First-principles data

Task: estimate the mBEEF result for iodine on the chlorine site (ICl) (site 1 of 2) in Bi2STeCl2 [P3m1] (1 in 8).
Answer: theoretical maximum bandgap in the neighbourhood of the Fermi energy 1.133 eV and theoretical occupied-unoccupied gap 1.133 eV

Task: estimate the HSE06 result for a neutral S vacancy (site 4 of 5) in Cd8S5Te3 [Cm] (32-atom cell).
Answer: theoretical maximum bandgap in the neighbourhood of the Fermi energy 1.156 eV and theoretical occupied-unoccupied gap 1.156 eV